First-principles data

Formula	System	Functional	Remark	Result
production of PF3⁻ plus CuCl by dissociative attachment of a free electron to vapor-phase CuCl(PF3)	-	B2GP-PLYP-D3(BJ)//ωB97X-D3(BJ)	not checked against measurements	minimum energy thermochemically required for the reaction at 0 K 2.07 eV
4H-silicon carbide	hydrogen at an interstitial site, 4H, q = +1	GGA-PBEsol	rough, as an atom is too loosely held to be harmonic; rough, as it relaxed to another structure than r2SCAN's; that move may be an artifact of one k-point; rough, as its distortion may be an artifact of one k-point	spring constant for stretching between hydrogen and the closest carbon atom 20.9 eV/Å²; k_stretch(H–Si) for the 2 nearest Si atoms 4.1 eV/Å²; radial force constant k_r between H and each of the 2nd to 3rd closest neighbouring C atoms -0.1 eV/Å²; spring constant for stretching between hydrogen and the 3rd closest silicon atom 2.5 eV/Å²; bond-stretching force constant k between H and its 4th closest C atom -0.1 eV/Å²
electron-induced ion-pair dissociation of gaseous CuCl(PF3) into PF3⁺ and CuCl⁻	-	B2GP-PLYP-D3(BJ)//ωB97X-D3(BJ)	not checked against measurements	minimum energy thermochemically required for the reaction at 0 K 11.65 eV
12.5 cat.% Al-doped tetragonal (P42/nmc) HfO2 with charge-compensating vacancies on 3.12% of the oxygen sites and the dopants filling consecutive cation planes perpendicular to the c axis of the polar phase	fully relaxed Hf28Al4O62 supercell	HSE06	not checked against measurements; the tetragonal cell is distorted, and is tetragonal only on average	⟨ε_∞⟩ 4.17
amorphous InGaZnO4 cooled from the melt at 270 K/ps	In atom (bonded to 6 O; 3.52 Å from the defect) at an O vacancy (charge 0; the missing O was bonded to 1 In and 2 Ga; nearest metals Ga at 1.7 Å, In at 2.0 Å, Ga at 2.1 Å, Ga at 3.0 Å and Zn at 3.3 Å)	HSE06 on r2SCAN geometries	such values missed their lab check, which had only other elements; a learned potential made the glass	¹¹⁵In quadrupolar coupling constant C_Q 148 MHz
bare (0001)-oriented cobalt surface	surface Co atom (bonded to H and 9 Co; level with the adsorbate-free surface's top heavy atom; one of 6 alike) beside reacted GeH4 (split into GeH (on Co) and 3 × H (on Co)), areal coverage of 1.19 per square nanometer	r2SCAN on r2SCAN+rVV10 geometries	other products may be lower	ground-state QTAIM charge of Co 0.07 e; final-state Bader charge of Co, including the core-hole charge -0.05 e; ground-state spin moment localized on Co 1.84 μB; Co local magnetic moment (spin part, with core hole) 0.47 μB
gas-phase dissociative ionization e⁻ + SiH3(OPh) → SiH3⁺ + OPh + 2 e⁻	-	CCSD(T)//ωB97X-D3(BJ)	not checked against measurements	minimum energy thermochemically required for the reaction at 0 K 12.09 eV
one Cd atom on freestanding single-layer h-BN with an isolated B monovacancy	at the transition state for crossing the sheet	r2SCAN+rVV10	-	d_⊥ from the sheet mid-plane 0.08 angstrom; atoms-in-molecules (AIM) charge on Cd 1.13 e; Hirshfeld moment on Cd 0.14 μB; spin moment of the whole cell (N↑ − N↓) 1 μB; nearest-neighbour Cd–N distance 1.96 angstrom; nearest-neighbour Cd–B distance 2.48 angstrom
α-Al2O3(0001) (hydroxylated, 15.3 μ-OH/nm²)	ordered monolayer of the aminosilane C6H17NSi (O-H* + R-SiMe2(NMe2) → O-SiMe2R* + HNMe2, R = ethyl), grafting density 2.56 molecules/nm², 2 per simulation cell	rev-vdW-DF2	-	average number of bonds to the surface 1 per molecule; average Si(molecule)–O(surface) bond distance 1.67 angstrom
TiSi2(001) (Strukturbericht C54, clean surface)	O atom (bonded to Mo, and to Si and Ti of the surface) of intact adsorbed MoO2Cl2, areal coverage of 0.64 per square nanometer	r2SCAN on r2SCAN+rVV10 geometries	the thin slab distorts; the surface is metastable, as it has a lower form; partly dissociated, with a bond stretched by over 18%; at best metastable, as a reacted form is lower	ground-state QTAIM charge of O -1.39 e; final-state Bader charge of O, including the core-hole charge -0.90 e; ΔN_Bader of the adsorbate (core-hole state minus ground state, overestimates charge transfer) 0.63
SiO2/4H-SiC (polar faces, model 3)	C atom (bonded to 4 Si at 1.86 to 1.90 Å; 0.7 Å into the 4H-SiC from the interface at the C face (000-1) of 4H-SiC) in a stack	HSE06	one small model of the interface	ground-state IAO charge of C -1.10 e
α-cristobalite SiO2(101) surface with 4.9 single silanol groups per nm²	C atom (in C8H21HfN2; bonded to 2 H, N and C; C-N 1.45 Å, C-C 1.53 Å) of the adsorbed product of the step O-Hf(NEt2)3* → O-HfH(NEt2)2* + EtN=CHMe (earlier: Hf(NEt2)4 binds at O-H and loses NEt2 as HNEt2), areal coverage of 0.61 per square nanometer	PBEsol ΔSCF on r2SCAN+rVV10 geometries	not checked against measurements; the product may have lower forms	core-level C 1s binding-energy shift (relative to C bonded to 2 H, N and C in gaseous Hf(NEt2)4) 0.59 eV